Simulation summary

transition-state theory on RPBE with r2SCAN+rVV10's prefactor gives H/Pt(100) (single adatom) (remark: the same calculation in r2SCAN+rVV10 missed its lab check on barriers) a Γ_hop per path in the easiest direction at 25 °C of 1.7e+10 s⁻¹, a Γ_hop per path in the easiest direction at 100 °C of 7.5e+10 s⁻¹, a Γ_hop per path in the easiest direction at 250 °C of 4.3e+11 s⁻¹ and a Γ_hop per path in the easiest direction at 400 °C of 1.1e+12 s⁻¹.